Computed values

We ran DD-RSH-CAM on Li on In's site in InAl3P4 (P-43m) (an ordered alloy) (remark: a further charge may be stable) and found that its maximum stable charge state is 0.00 e and its lower end of the stable charge-state range is -2 e.